DFT results

## V_O–H complex near the a-HfO$_2$/a-Al$_2$O$_3$ interface, d$_{int}$ = 1.9 Å (in a-HfO$_2$, from interface #1)
TASK results
remark: one site in one model; one charge is only metastable; the passivant doesn't stay bonded at the defect; a nearby site is lower; a lower state of another sort isn't counted; includes a wider rearrangement of the stack; its depth differs with its charge; the same calculation in HSE06 missed its lab check
+2/+1 CTL referenced to the VBM of amorphous HfO$_2$: -0.05 eV

## rhombohedral LaAlO3 (R-3c), Sr on La's site, charge -1
r2SCAN meta-GGA results
⟨q$_{Bader}$⟩ over 3 O atoms at 2.6 Å from the defect centre: -1.58 e
⟨q$_{Bader}$⟩ over 6 O atoms at 2.7 Å from the defect centre: -1.57 e
⟨q$_{Bader}$⟩ over 3 O atoms at 2.9 Å from the defect centre: -1.56 e
⟨q$_{Bader}$⟩ over 4 Al atoms at 3.3 Å from the defect centre: 2.52 e

## bare CoSi2(111), ending in a Si-Co-Si trilayer, ordered monolayer of the amine C8H19N (R-NH2 → RNH2*, R = octyl), coverage 4.1 molecules nm⁻², 2 per surface cell
BEEF-vdW on rev-vdW-DF2 geometries results
remark: this kind of calculation missed its lab check; such changes were mostly too negative; not every molecule is bonded to the surface
work function shift relative to the uncoated surface: -2.41 eV

## a-In–Ga–Zn–O with cation ratio In:Ga:Zn = 10:1:1, O atom (bonded to 3 In and 1 Zn; 3.86 Å from the defect) at interstitial H (charge +1; as a hydroxyl; nearest metals Zn at 2.5 Å, In at 2.7 Å, In at 2.8 Å, In at 2.8 Å and In at 3.4 Å)
LAK on r2SCAN geometries results
remark: such values missed their lab check; a learned potential made the glass
C_Q(¹⁷O): 3.86 MHz

## clean Cu(111), band of the bend of CH bonded to two C and Cu (mixed with the C-C stretch of CH bonded to two C and Cu; C-C stretch of CH bonded to two C; the highest in wavenumber of 8 such; 2 modes per cell) at the reacting site after the step RuCp2 → Ru(C5H5)* + C5H5*, lateral cell size 0.9 nm²
r2SCAN+rVV10 results
remark: the product may have lower forms
contribution of the assigned motion to the band: 46 %

## a-InGaZnO$_4$ (low density, 5.53 g/cc), Zn atom (bonded to 5 O; 2.46 Å from the defect) at two interstitial H from a split H2 (charge 0; as one H on metal and a hydroxyl; the metals nearest to either H are Zn at 1.6 Å, Ga at 2.4 Å, Zn at 2.5 Å, Ga at 2.6 Å and Zn at 2.7 Å)
HSE06 on r2SCAN geometries results
remark: such values missed their lab check; a learned potential made the glass
⁶⁷Zn NMR quadrupolar coupling parameter C_Q: -16.6 MHz

## one Br atom on free-standing graphene with a four-atom hole (one C and its three neighbours) whose 6 rim atoms each carry one H
HSE06-D3(BJ) on r2SCAN+rVV10 geometries results
remark: r2SCAN+rVV10 missed the one such barrier measured; the atom probably desorbs more easily than it passes; partly strain, at r2SCAN+rVV10's lattice constant
barrier to cross the sheet from the site where it first adsorbs: 2.03 eV

## clean TiN(100) surface, surface Ti atom (bonded to 5 N, and to N of the adsorbate; 0.1 Å below the adsorbate-free surface's top heavy atom) beside intact adsorbed MeNH2, surface concentration Γ = 0.86 nm⁻²
r2SCAN+rVV10 results
shortest Ti-N bond distance: 2.08 Å
largest bonded Ti–N distance: 2.13 Å
titanium–nitrogen bond distance to the adsorbate: 2.28 Å

## rebonded SB step model of otherwise clean Si(001)-(2 × 1), reaction PH2* → PH* + H* (decomposition of an adsorbed fragment; the group's H moves to a surface Si atom that is three or more bonds from its site, and its P atom bonds to a surface Si atom that is bonded to its site) at two neighbouring rebonded atoms at a step's foot (Si-PH2 and Si-H), 4.73 nm² slab cell
RPBE//r2SCAN+rVV10 results
remark: not checked against measurements; a bare dimer is flat rather than buckled in some state; its electronic state is in doubt; the steps were kept buckled, though a level form with spins is lower in some methods
reaction energy for forming the product at the most favorable site found: -0.14 eV

## clean Pt(111), N atom (bonded to 2 C and Hf; one of 2 alike) of intact adsorbed Hf(NMe2)4, surface concentration Γ = 0.94 nm⁻²
PBEsol ΔSCF on r2SCAN+rVV10 geometries results
remark: its lab check passed, but had no case like this
N 1s binding energy (referenced to the Fermi level, calibrated to one measured line): 397.56 eV

## gas-phase formation of Ta(CH$_3$CH$_2$O)(CH$_3$)$_3$Cl and HCl from Ta(CH$_3$)$_3$Cl$_2$ and CH$_3$CH$_2$OH by protonolysis
transition-state theory with Eckart tunneling on PW6B95-D3(BJ)//ωB97X-D3(BJ) results
remark: the same calculation in ωB97M-V missed its lab check on rates
log10 rate constant (cm3 molecule-1 s-1, 100 °C, high-P limit): -18.0
log10 rate constant (cm3 molecule-1 s-1, 200 °C, high-P limit): -17.3
log10 rate constant (cm3 molecule-1 s-1, 300 °C, high-P limit): -16.9
log10 rate constant (cm3 molecule-1 s-1, 400 °C, high-P limit): -16.5

## In2O3 (Ia-3) with I on 2.08% of the O sites (9.5×10²⁰ cm⁻³), periodic array of neutral dopants, at the undoped r2SCAN lattice, no spin-orbit coupling
TASK on r2SCAN geometries results
remark: not checked against measurements
change in energy with doping of the lowest level arising from valence band edge splitting: -0.168 eV
spectral weight in the lowest-energy level arising from valence band edge splitting: 25 %
energy shift upon doping of the second-lowest component of the split valence band maximum: -0.055 eV
spectral weight of the second-lowest VBM-derived level: 13 %
energy shift with doping of the third-lowest level split from the valence band edge: -0.004 eV
spectral weight of level 3 (third-lowest in energy) of the split valence band edge: 50 %

## a-In–Ga–Zn–O with cation ratio In:Ga:Zn = 5:1:6, In atom (bonded to 5 O; 3.92 Å from the defect) at interstitial H (charge +1; as a hydroxyl; nearest metals Zn at 2.4 Å, Zn at 2.4 Å, In at 2.6 Å, Ga at 2.7 Å and In at 2.9 Å)
r2SCAN meta-GGA results
remark: such values missed their lab check, which had only other elements; a learned potential made the glass
¹¹⁵In NMR quadrupolar coupling parameter C_Q: -161 MHz
asymmetry η$_Q$ of the quadrupole coupling tensor: 0.70

## iridium monosilicide (IrSi) (Pnma, orthorhombic), brittle cleavage parallel to the (100) crystallographic plane, MnP structure, setting with c > a > b, interlayer spacing 0.76 Å at the cut, Si termination on both surfaces
r2SCAN meta-GGA results
rigid-body separation energy E$_{sep}$ at a crack opening of 0.15 Å: 0.201 J m⁻²
rigid-body separation energy E$_{sep}$ at a crack opening of 0.3 Å: 0.680 J m⁻²
rigid-body separation energy E$_{sep}$ at a crack opening of 0.45 Å: 1.297 J m⁻²
rigid-body separation energy E$_{sep}$ at a crack opening of 0.54 Å: 1.692 J m⁻²
rigid-body separation energy E$_{sep}$ at a crack opening of 0.6 Å: 1.957 J m⁻²
rigid-body separation energy E$_{sep}$ at a crack opening of 0.8 Å: 2.796 J m⁻²

## amorphous indium zinc oxide with an atomic In:Zn ratio of 2:1, In atom (bonded to 5 O at 2.06 to 2.24 Å), undefected host, quenched structure no. 4
LAK on r2SCAN geometries results
remark: such values missed their lab check, which had only other elements; a learned potential made the glass
¹¹⁵In NMR quadrupolar coupling parameter C_Q: 344 MHz

## TiSi2 (Cmcm), Bi on Ti's site
PBEsol on r2SCAN geometries results
remark: not checked against measurements
heat of solution of bismuth (references: bulk Bi and bulk Ti): 7.19 eV

## monoclinic hafnium oxide (P2$_1$/c, monoclinic), (W$_\text{Hf}$ + Va$_\text{O}$) complex, charge -1, spin 3/2, on the O site with 3 Hf at a mean 2.08 Å, about C1 symmetry, nucleus: O with 1 W at 2.02 Å and 2 Hf at 2.02 to 2.09 Å, 2.02 Å from the atom with the most spin
HSE06 hybrid DFT results
¹⁷O principal hyperfine coupling constant (smallest in magnitude): 0.75 MHz
¹⁷O A-tensor eigenvalue of intermediate magnitude: -1.81 MHz
principal component of A(¹⁷O) with the largest absolute value: 5.34 MHz
core-polarisation term of the isotropic ¹⁷O HFCC: 1.71 MHz

## an As dangling bond (backed by one As, one Ga and one In) near the interface of Al2O3 on As-terminated In0.5Ga0.5As(001), 1.4 Å into the In0.5Ga0.5As from interface 2, the lower As-terminated (001) face of In0.5Ga0.5As against Al2O3, total charge 0, reaction: among the atoms of As-H + HCl, a step that breaks As-H, As-H and Ga-As and forms As-As and H-H
HSE06 hybrid DFT results
remark: one path at one site in one model; a more direct path may be much lower; not checked against measurements
forward activation energy: 1.89 eV
barrier height for the reverse reaction: 0.83 eV

## N on C's site near the interface of nitrided SiO2 on the polar faces of 4H-SiC, 3.8 Å into the 4H-SiC from interface 1, the Si face, (0001), of 4H-SiC against nitrided SiO2
TASK results
remark: one site in one model; the same calculation in HSE06 missed its lab check
thermodynamic transition level ε(+1/-1) relative to the 4H-SiC valence band maximum: 2.93 eV

## CHC(C)CC* dissociation into CCCC* and CH* on the Al/Ru-terminated RuAl(110) surface
rev-vdW-DF2 results
remark: not checked against measurements
reaction energy relative to isolated adsorbed species, without coadsorbate interactions: -0.82 eV

## parallel bilayer of CdI2-type ZnCl2 on HfS2 midway between AbC AbC and AbC BcA stacking, bottom-up stacking notation, uppercase anions, strained into a commensurate 1×1 cell
HSE06-D3(BJ) on r2SCAN+rVV10 geometries results
remark: not checked against measurements
electrostatic potential jump from the vacuum below to the vacuum above: 52.2 mV

## HfSiO4 (I41/amd), N on O's site next to Si on Hf's site, charge 0, Cs symmetry, atom: the defect's Si, with 5 O, 1 N and 1 Si as neighbours
r2SCAN meta-GGA results
remark: may depend on the cell's size and k-points
largest wavenumber from the one-atom partial Hessian (rest of the lattice frozen): 459 cm^-1
second-highest vibrational wavenumber from the single-atom partial Hessian (all other atoms frozen): 452 cm^-1
Einstein wavenumber along the softest principal axis (all other atoms fixed): 335 cm^-1

## O-covered Ir(111) (0.25 ML, fcc sites, 2×2), O atom (bonded to C, and to Ir of the surface) of intact adsorbed Co(CO)3(NO), surface concentration Γ = 0.98 nm⁻²
r2SCAN+rVV10 results
remark: partly dissociated, with a bond stretched by over 18%; at best metastable, as a reacted form is lower
r(O-C): 1.24 Å
O–Ir bond length to the surface: 2.23 Å
vertical offset Δz from the highest non-H atom of the pre-adsorption surface: 0.9 Å

## Ga–O scission reaction between HF and a water-solvated gallium silicate cluster (Ga(OH)$_2$(H$_2$O)-OSi(OH)$_3$), 3 extra explicit H2O, [etchant] = 1 M, incoming ligand coordinates to the metal first
ωB97M-V/SMD//B3LYP-D4 results
remark: this method missed its lab check; the change with temperature is unreliable; the metal has fewer neighbors than in many solids, so may react far more easily than its film; the metal may hold too few waters; ωB97M-V's barriers on metals are below measured ones; forms with a further bridge, which can be much lower, were left out
ΔG‡ at 80 °C (maximum rise in G from the reactants or any prior minimum): 30.3 kJ/mol
log10 of the Eyring rate constant per bond (s⁻¹) at 80 °C and 1 M etchant: 8.4